Calculated properties

Mn₂Ru₅Co in P3m1 / SevenNet-l3i5 (machine-learned potential) / mean atomic volume: 14 Å3/atom
Pt₈Al in I4/mmm, -3% uniaxial strain parallel to [001] / SevenNet-0 (machine-learned potential) / mean atomic volume: 15 Å3/atom
HfIr in P4/mmm / PET-OMat-S (machine-learned potential) / mean atomic volume: 17 Å3/atom
La₂AgP₂O in C2/m / PBEsol / mean atomic volume: 20 Å3/atom
Ru₈Sn in I4/mmm / PBEsol / mean atomic volume: 14 Å3/atom
Cu₇Pb in I4/mmm / HSE06 (remark: doubtful: it relaxed to a cell whose proportions differ from the given one's by over 8%) / mean atomic volume: 14 Å3/atom
In2AsP in P4/nmm / PBEsol / mean atomic volume: 21 Å3/atom
TiSnS₄ in I4̄ / PET-MAD-S 1.6+D3(BJ) (machine-learned potential) / mean atomic volume: 26 Å3/atom